Simulation summary

- diamond cubic elemental silicon in Fd3̄m, antimony-vacancy complex, charge -2, spin 1/2, about D3d symmetry, nucleus: Si with 4 Si at 2.35 to 2.36 Å, 3.92 Å from the atom with the most spin, mean of 12 alike: r2SCAN on HSE06 geometries (remark: probably depends on the cell's size; sensitive to the k-mesh) spin density integrated over the atom's Voronoi cell 0.005 electrons
- ferroelectric orthorhombic hafnium dioxide, hafnium–oxygen divacancy, charge -1, spin 1/2, on the O site with 3 Hf at a mean 2.10 Å, about C1 symmetry, nucleus: Hf with 7 O at 2.03 to 2.25 Å, 2.08 Å from the atom with the most spin: PBEsol on HSE06 geometries (remark: this charge is never the stable one; the electron may be partly the host's own) spin density integrated over the atom's Voronoi cell -0.011 electrons
- 4H-carborundum, silicon-site iron, 4H polytype, charge +2, spin 1, on the hexagonal site of Si, about C3v symmetry, nucleus: Fe with 4 C at 1.91 Å, part of the defect and with the most spin: PBEsol on HSE06 geometries (remark: may be spin-contaminated) spin density integrated over the atom's Voronoi cell 1.800 electrons
- α-quartz SiO2 in P3221, interstitial H next to interstitial O, charge 0, spin 1/2, about C1 symmetry, nucleus: Si with 5 O at 1.63 to 1.95 Å, 1.95 Å from the atom with the most spin: HSE spin density integrated over the atom's Voronoi cell -0.010 electrons, integrated s spin density inside the atomic PAW sphere -0.003 electrons, l = 1 component of the spin population in the atom's PAW sphere -0.005 electrons, d-orbital spin population in the atom's PAW sphere -0.002 electrons